Simulation summary

| Compound | Space group | Case | Functional | Remark | Result |
|---|---|---|---|---|---|
| clean Ge(100)-p(2×2) with buckled dimers | - | surface Ge atom (bonded to 3 Ge, and to Ga of the adsorbate; 0.2 Å below the adsorbate-free surface's top heavy atom) beside intact adsorbed GaMe3, coverage 0.78 per nm² | HSE06 ΔSCF on r2SCAN+rVV10 geometries | its lab check passed, but had no case like this; a 3p hole stands in for the 3d one; at best metastable, as a reacted form is lower | core-level Ge 3d5/2 binding energy (from the vacuum level of the adsorbate-free surface, calibrated to one measured line) 33.40 eV; core-level Ge 3d5/2 binding-energy shift (relative to the substrate's own line) -0.42 eV |
| bare Ru(0001) surface | - | band of the Ru-O stretch of O bonded to Mo and Ru (the lower in wavenumber of 2 such; one mode per cell) at the reacting site before the step MoO2Cl* → MoO2* + Cl* (earlier: MoO2Cl2 dissociates at its bond to Cl), 1.0 nm² cell | rev-vdW-DF2 | such values missed their lab check in r2SCAN+rVV10 | harmonic wavenumber 377 cm-1 |
| hydrogenated amorphous silicon, with 10% H (modelled as H12Si108) | - | reaction Si-Si + HBr → Si-Br + H-Si of one molecule with one Si-Si bond, at one 2.29 Å bond picked as typical, with the attacked Si bonded to 1 H and 3 Si, and the leaving Si to 4 Si at angles of 103°, 113° and 123° to the bond | r2SCAN+rVV10 | a learned potential made the glass; other bonds change too; some cells of the glass have a lower form; the attacked bond doesn't fully break | zero-point correction to the reaction energy (from the free gas and the empty glass) 0.05 eV |
| gaseous TiCl3(dmp) | - | name: trichloro(3-dimethylaminopropyl)titanium | binary-encounter-Bethe (BEB) theory on Hartree-Fock orbitals with an ωB97M-V threshold | not checked against measurements | electron-impact ionization rate coefficient (Maxwellian electrons, kT = 2 eV) 4.3e-16 m³/s; electron-impact ionization rate coefficient (Maxwellian electrons, kT = 3 eV) 4.1e-15 m³/s; electron-impact ionization rate coefficient (Maxwellian electrons, kT = 5 eV) 3e-14 m³/s; electron-impact ionization rate coefficient (Maxwellian electrons, kT = 10 eV) 1.7e-13 m³/s |
| c-Si | - | Se-vacancy pair (Se_Si–V_Si), in its lowest form at each charge | r2SCAN meta-GGA | - | relaxation volume (charge -1, Fermi level at the valence band top) -13.7 Å³; relaxation volume (charge -1, Fermi level at the conduction band bottom) -10.9 Å³; slope of the formation energy with tensile biaxial strain in the (001) plane (charge -1, Fermi level at the valence band top, minimum over orientations) 77 meV/%; slope of the formation energy with tensile biaxial strain in the (001) plane (charge -1, Fermi level at the valence band top, maximum over orientations) 162 meV/%; slope of the formation energy with tensile strain under uniaxial stress along [110] (charge -1, Fermi level at the valence band top, minimum over orientations) 14 meV/%; slope of the formation energy with tensile strain under uniaxial stress along [110] (charge -1, Fermi level at the valence band top, maximum over orientations) 137 meV/% |
| SiH2Cl adsorbed on Ni/Si-terminated NiSi(111) precovered with 1.9 Me-amd per nm² | - | 1.54 nm² cell, Me-amd: N,N'-dimethylacetamidinate | rev-vdW-DF2 | this method missed its lab check on clean surfaces; the layer rearranges into a higher form than its reference, and a lower one may exist; the search may have missed a lower arrangement of the layer | formation energy (against SiH4(g), HCl(g) and H2(g)) -1.76 eV |
| CdSe | P63mc | Sc on Cd's site at the I2 stacking fault on (0001), charge +1 | r2SCAN (VASP) | not checked against measurements; uncertain by about 0.01 eV from the potential step across the fault | segregation energy (on the site nearest the fault plane, negative if bound, from the side of the polar fault on which the guest's energy is lower) 0.053 eV; segregation energy (on the lowest site near the fault, negative if bound, from the side of the polar fault on which the guest's energy is lower) 0.021 eV |
| thermal ALD of Ni2Al3 on Al-terminated Ni2Al3(10-11) using Ni(iPr-amd)2, Al(CH3)2Cl and H2 dosed in that order | - | doses: 10 Pa for 2 s then 100 Pa for 10 s then 100 Pa for 10 s, with 5 s purges, iPr-amd: N,N'-diisopropylacetamidinate | a mean-field microkinetic model on rev-vdW-DF2 (worse than guessing on published processes) | this model missed its lab check; the precursor already loosens a ligand as it lands; the model has no sink for the precursor's carbon, so any that stays limits growth; saturation is unsure, as dense layers rebuild the surface; no growth of Ni2Al3, with solid AlN favoured; that may be false, as this functional puts deposition too far uphill | net Al growth per cycle (100 °C) 0.00 atoms/nm²; net Ni growth per cycle (100 °C) 0.00 atoms/nm² |
| (101) surface of α-cristobalite SiO2 with 4.9 Q³ silanols/nm² | - | band of the Zr-O stretch of OH bonded to Zr (mixed with the motion of the slab's own bonds; one mode per cell) at the reacting site after the step Zr-O-H* + HfCl4 → Zr-O-HfCl3* + HCl (earlier: ZrCl4 binds at O-H and loses Cl as HCl, then H2O replaces the grafted group's Cl with OH, releasing HCl (three times)), 1.6 nm² cell | DFT (PBEsol) | such values missed their lab check in r2SCAN+rVV10; the product may have lower forms; less sure, as it couples to atoms that were held | harmonic wavenumber 638 cm-1 |
| excess Bi atom in non-crystalline Ir45Ta55 | - | relaxed from the largest voids, mean over sites | r2SCAN meta-GGA | a learned potential made the glass | Bader charge of Bi (at rest) -0.15 e; Bader volume of Bi (at rest) 20.7 Å³; magnetic moment of Bi (at rest) 0 μB; distance from Bi to its nearest atom (at rest) 2.67 Å |
| dissociation of adsorbed (CH3)3CNH2 into adsorbed CH3C(CH2)(CH3)NH2 and H on CH2CHCH2-precovered Ir(111) (2.9 CH2CHCH2 per nm²) | - | 1.03 nm² cell | optB88-vdW//rev-vdW-DF2 | the same calculation in rev-vdW-DF2 missed its lab check on clean surfaces' barriers | activation barrier from the adsorbed reactant 0.86 eV; energy of the transition state less that on the clean surface, both relative to the gas 0.59 eV |
| amorphous Hf0.5Zr0.5O2 on an amorphous SiO2 substrate | - | Si atom (bonded to 3 O at 1.63 to 1.68 Å and 1 Si at 2.58 Å; 1.4 Å from the defect's centre; 2.0 Å into the amorphous SiO2 from the interface) at an O vacancy (charge 0; 3.1 Å into the amorphous SiO2 from the interface) in a stack | r2SCAN ΔSCF on HSE06 geometries | atoms' shifts narrowly missed their lab check; one small model of the interface; the frozen core made Si's shifts 12% too large in test molecules | core-level Si 2p binding-energy shift (relative to the same atom without the defect) -0.78 eV |
| bare Si0.5Ge0.5(100), with buckled dimers (p(2×2)) | - | one impact of a neutral 15 eV Ar atom, incident along the normal, aimed at a point 0.1 Å from the highest Si atom, on a line that passes 0.10 Å from Si 0.9 Å below the top and 1.97 Å from Ge 3.1 Å below the top, slab at 0 K, depths below the host's highest atom, negative above it | r2SCAN molecular dynamics | one trajectory, not a mean | kinetic energy of the projectile (at 61.9 fs) 1.50 eV; kinetic energy of the projectile (at 84.9 fs) 1.85 eV; kinetic energy of the projectile (at 126.9 fs) 2.11 eV; kinetic energy of the projectile (at 168.9 fs) 1.77 eV; kinetic energy of the projectile (at 210.9 fs) 1.92 eV; kinetic energy of the projectile (at 252.9 fs) 1.99 eV |
| Rh_3 on clean monoclinic WO3(001) | - | lowest form found, unreacted with the surface | r2SCAN+rVV10 | this method missed its lab check; the flat form isn't level | binding energy per atom against isolated adatoms (positive if bound) -0.03 eV; energy per atom relative to the bulk metal 2.33 eV; binding energy per atom against free atoms (positive if bound) 3.46 eV |
| clean (10-10) facet of AlN | - | ordered monolayer of the sulfonic acid C18H38O3S (R-SO3H → RSO3* + H*, R = octadecyl, H* on a surface anion), 3.24 molecules per nm², 1 per cell | r2SCAN+rVV10 on rev-vdW-DF2 geometries | this kind of calculation missed its lab check; such changes were mostly too negative | change in work function on coating (the step in the vacuum level, with no band bending) -0.70 eV |
| a-InZnO (In:Zn = 5:1) | - | hydroxyl's O at an O vacancy holding two H (charge +2) | r2SCAN meta-GGA | such values missed their lab check; a learned potential made the glass; some sites include a lasting rearrangement of the glass | size of the quadrupole coupling C_Q of ¹⁷O (mean over 7 sites) 5.24 MHz; size of the quadrupole coupling C_Q of ¹⁷O (lowest of 7 sites) 3.52 MHz; size of the quadrupole coupling C_Q of ¹⁷O (highest of 7 sites) 6.18 MHz; scatter (1σ) of the size of the quadrupole coupling C_Q of ¹⁷O (over 7 sites) 1.12 MHz |
| amorphous Ga-Zn oxide (Ga:Zn = 2:1) | - | O atom (neighbours Ga at 1.87 Å (which has 4 O), Ga at 1.87 Å (4 O), Ga at 2.07 Å (3 O); 3.14 Å from the defect) at an O vacancy (charge 0; the missing O was bonded to 3 Ga; nearest metals Ga at 1.4 Å, Ga at 1.5 Å, Ga at 2.8 Å, Ga at 3.4 Å and Ga at 3.6 Å), 1 eV broadening, energy scale calibrated to ZnO's measured peak | r2SCAN with a full core hole | such values missed their lab check; a learned potential made the glass; includes a lasting rearrangement of the glass | onset of the O K-edge absorption (where the cross-section reaches 0.25 Mb) 532.43 eV; centroid of the O K-edge absorption (over 528 to 548 eV) 538.37 eV; peak energy of the O K-edge absorption (the only peak) 534.1 eV |
| MoBr(a) → Mo(a) + Br(a) step on a hexagonal MoSi2(10-11) slab terminated by Si | - | - | optB88-vdW//rev-vdW-DF2 | this method puts whole depositions too far uphill; the surface itself rearranges | reaction energy (each species adsorbed separately) 0.69 eV |
| perovskite PbTiO3 | - | (111) film at +2% biaxial strain, space group Cm, pseudocubic axes a ≤ b ≤ c, single domain at 0 K and fixed strain | DFT-LDA | the same calculation in r2SCAN+rVV10 missed its lab check; the cell is polar, so this may be a frozen ferroelectric's response | mean static permittivity 209; static permittivity normal to the film 186; static permittivity along a 284; static permittivity along b 284; static permittivity along c 60.2 |
| 4H-SiC | P63mc | Ca on Si's site, 4H polytype, charge -1, spin 1/2, on the quasi-cubic site of Si, about Cs symmetry, nucleus: Si with 4 C at 1.85 to 1.89 Å, 4.44 Å from the atom with the most spin, mean of 2 alike | PBEsol on HSE06 geometries | - | net spin on the atom (in its Voronoi cell) 0.010 electrons |
| 2D α-In2Se3-like GaInS2Se with the bottom-to-top atomic sequence S-Ga-Se-In-S | - | the polar form is the one with its fourfold metal below, uniform polarization reversal at fixed lattice, at the transition state | r2SCAN+rVV10 | not checked against measurements | In-Se distance (In with 4 neighbors) 2.51 Å |
| β-phase Si3N4(0001) at coverages of 6.0 NH2 nm⁻² and 6.0 NH nm⁻² | - | reaction N-SiH2(NEt2)* + NH3 + NH3 → N-SiH2(NH2)* + HNEt2 + NH3 (co-reactant's ligand exchange; following N-H* + SiH2(NEt2)2 → N-SiH2(NEt2)* + HNEt2; the grafted Si is bonded to one NH of the surface), 1.50 nm² cell | HSE06-D3(BJ)//r2SCAN+rVV10 with a ωB97M-V cluster correction | r2SCAN+rVV10 missed its lab check on barriers | activation barrier (from the adsorbed state) 1.42 eV; transition-state energy (relative to the separated reactants) 0.76 eV; reverse barrier (from the adsorbed products) 1.37 eV |
| amorphous Ga2O3 | - | O atom (bonded to 3 Ga at 1.82 to 1.93 Å) (the higher in coupling of 2 such), defect-free, quenched sample 7 | HSE06 on r2SCAN geometries | such values missed their lab check; a learned potential made the glass | quadrupole coupling C_Q of ¹⁷O 6.35 MHz |
| bixbyite In2O3 | Ia-3 | Au on In's site, charge +1, spin 1/2, on the In site with 6 O at a mean 2.18 Å, about Ci symmetry, nucleus: O with 1 Au at 2.03 Å and 3 In at 2.22 to 2.27 Å, 2.03 Å from the atom with the most spin, mean of 4 alike | PBEsol on HSE06 geometries | this charge is never the stable one | isotropic ¹⁷O hyperfine coupling a -6.66 MHz; axial ¹⁷O hyperfine coupling b (A∥ = a + 2b) -4.37 MHz; quadrupole coupling eQVzz/h of ¹⁷O -6.95 MHz; net spin on the atom (in its Voronoi cell) 0.024 electrons |